First-principles data

NiSi2 in Fm-3m, (111) surface, 9.4 Å film / PBEsol (remark: doubtful: it includes the strain energy of another functional's geometry) / surface energy: 1.2 J/m²
rhombohedral TiNbCN in No. 160, (11-20) slab, 4.6 Å film / PBE / surface energy: 2.9 J/m²
tetragonal RuPb2 in No. 136, (100) slab, 10.1 Å film / r2SCAN+SOC (remark: doubtful: it includes the strain energy of another functional's geometry) / surface energy: 1.0 J/m²
t-tellurium, (10-11) slab, 16.0 Å film / WC (remark: doubtful: it includes the strain energy of another functional's geometry) / surface energy: 0.3 J/m²
trigonal IrPd2NiSi2 in No. 156, (11-20) slab, 5.9 Å film / PBE (remark: doubtful: it includes the strain energy of another functional's geometry) / surface energy: 1.6 J/m²
CuCrS2 in R3m, (11-20) surface, 3.5 Å film / PBEsol / surface energy: 0.6 J/m²
cubic scandium nitride, (110) slab, 14.2 Å film / RPBE (remark: doubtful: it includes the strain energy of another functional's geometry) / surface energy: 2.5 J/m²
orthorhombic Ta2NbCN2 in No. 38, (010) slab, 13.7 Å film / PET-OMAD-S (machine-learned potential) / surface energy: 3.2 J/m²
monoclinic BeZnSTe in No. 8, (010) slab, 7.7 Å film / PET-OMat-S (machine-learned potential) / surface energy: 0.2 J/m²
rhombohedral KO3Br in No. 160, (11-20) slab, 11.8 Å film / WC (remark: doubtful: it includes the strain energy of another functional's geometry) / surface energy: 0.1 J/m²
CaH2 in Fm-3m, (110) surface, 17.1 Å film / SevenNet-0 (machine-learned potential) / surface energy: 0.6 J/m²
hexagonal Fe2SeTe in No. 187, (11-20) slab, 6.0 Å film / WC (remark: doubtful: it includes the strain energy of another functional's geometry) / surface energy: 0.9 J/m²
tetragonal YPtZn in No. 107, (110) slab, 7.5 Å film / revPBE (remark: doubtful: it includes the strain energy of another functional's geometry) / surface energy: 0.9 J/m²
VTaC2 in R-3m, (11-20) surface, 4.6 Å film / PET-MAD-S 1.6 (machine-learned potential) / surface energy: 3.8 J/m²
Cu2InAl3 in Fmm2, (110) surface, 4.3 Å film / PBEsol / surface energy: 1.1 J/m²
zinc-blende GaP in F-43m, (110) surface, 9.7 Å film / PBE / surface energy: 0.7 J/m² [measured: surface energy = 0.94 J/m² ((110) face, fracture energy, fracture experiments)]
rhombohedral Ga2In3As5 in No. 160, (11-20) slab, 6.3 Å film / PET-OMat-S+D3(BJ) (machine-learned potential) / surface energy: 0.7 J/m²
orthorhombic PdNiGeSi in No. 31, (100) slab, 5.2 Å film / PBEsol / surface energy: 1.6 J/m²
tetragonal HfNbC2 in No. 123, (110) slab, 9.1 Å film / PBEsol / surface energy: 1.7 J/m²
orthorhombic YSc2N3 in No. 71, (010) slab, 4.6 Å film / PBE (remark: doubtful: it includes the strain energy of another functional's geometry) / surface energy: 1.0 J/m²
BeGePAs in R3m, (11-20) surface, 9.4 Å film / r2SCAN+D3(BJ) (remark: doubtful: it includes the strain energy of another functional's geometry) / surface energy: 1.0 J/m²
orthorhombic CaAg in No. 63, (100) slab, 4.0 Å film / LDA (remark: doubtful: it includes the strain energy of another functional's geometry) / surface energy: 1.0 J/m²
BiCuSeO in P4/nmm, (100) surface, 3.9 Å film / SevenNet-0 (machine-learned potential) / surface energy: 0.3 J/m²
rhombohedral Li3InGa in No. 160, (11-20) slab, 9.2 Å film / PBE / surface energy: 0.7 J/m²
Cs2SiF6 in Fm-3m, (110) surface, 6.3 Å film / PBE / surface energy: 0.2 J/m²
Ga2Al2P3Cl3 in C2, (100) surface, 10.2 Å film / PET-OMat-S (machine-learned potential) / surface energy: 0.4 J/m²
beta-iron monoboride, (001) slab, 9.9 Å film / PBEsol / surface energy: 3.3 J/m²
rock-salt ZrN in Fm-3m, (110) surface, 8.1 Å film / PBE (remark: doubtful: it includes the strain energy of another functional's geometry) / surface energy: 2.7 J/m²
powellite (calcium molybdate), (001) slab, 5.8 Å film / PBEsol (remark: doubtful: it includes the strain energy of another functional's geometry) / surface energy: 0.4 J/m²
trigonal Al2AsSb in No. 156, (11-20) slab, 8.4 Å film / LDA (remark: doubtful: it includes the strain energy of another functional's geometry) / surface energy: 0.6 J/m²
monoclinic Ru2GeSi in No. 4, (100) slab, 14.4 Å film / r2SCAN / surface energy: 1.9 J/m²
Al3Ag in Pm-3m, (111) surface, 4.7 Å film / RPBE (remark: doubtful: it includes the strain energy of another functional's geometry) / surface energy: 0.6 J/m²